Q: What does isotropic Eliashberg theory in r2SCAN give for LaAg2Zn3 [P6/mmm]?
A: The isotropic Eliashberg T_c is 1.5 K.

Task: estimate the the Bethe-Salpeter equation for an X-ray absorption spectrum (on r2SCAN's bands) result for KCuO [I4/mmm].
Answer: Bethe–Salpeter O 1s photoabsorption cross section at the lowest-energy peak 2.14 Mb

Q: What does vdW-DF-cx give for Sc4Mg3Cu [P4/mmm]?
A: The average volume per atom is 21 Å³/atom.

Task: estimate the r2SCAN+rVV10 result for KAg2PS4 [I-42m].
Answer: rigidity modulus 16 GPa and E 42 GPa

Q: What does Boltzmann equation in r2SCAN+rVV10 give for MgCdSe2 [P-4m2]?
A: The relative coherence contribution to the lattice thermal conductivity at 300 K (BTE, r2SCAN) is 0.95 %, the anisotropy factor κ_lat(max)/κ_lat(min) at T = 300 K from the BTE with the r2SCAN meta-GGA is 1.20, the lattice thermal conductivity along the least conductive direction at 300 K (BTE, r2SCAN) is 6.00 W/m·K, the average relative linewidth ⟨Γ/ω⟩ at 300 K from the r2SCAN phonon Boltzmann equation is 1.24 % and the average lattice thermal conductivity at 300 K from the Boltzmann transport equation with r2SCAN is 6.81 W/m·K.

Q: What does r2SCAN+U with the gap of HSE06, with independent particles give for Ba2GdMoO6 [C2/m]?
A: The film extinction coefficient at 248 nm is 0.75 and the n (film, λ = 248 nm) is 2.39.

Q: What does PET-MAD, in a cluster expansion on structures that the potential relaxed and DFT didn't give for Ti5CN4 [R-3m] (pair: C N)?
A: The antisite concentration at 1000 K from a cluster expansion fitted to a machine-learned potential is 80 % and the E_ord (MLIP-CE) is -4 meV/atom.

Task: estimate the perturbation theory (r2SCAN) result for NaAgGa2O4 [I-4].
Answer: high-frequency dielectric constant used as input to AMSET 3.7

Task: estimate the r2SCAN+rVV10 result for TiS [P-6m2].
Answer: ρ 4.51 g/cm^3, energy relative to competing phases -149 meV/atom, cohesive energy 5.69 eV per atom and DOS(E_F) 0.14 per eV per atom
Measurements on TiS (P63/mmc) find a density of 4.46 g/cm³.

Q: What does HSE06 give for alpha-Y2TiO5?
A: The κ_ph at 300 K along the most thermally conductive direction, from the BTE at the HSE06 level is 9.77 W/m·K.

Task: estimate the an optimally tuned hybrid (PBE-based) result for ZnAl2GeN4 [I-42m].
Answer: optimally tuned short-range exact-exchange fraction 24.1 % and quadratic spread of the Wannier function used to tune the functional 1.62 Å²

Task: estimate the r2SCAN result for SnWO4 [Pna21].
Answer: rigidity modulus 42 GPa and E 106 GPa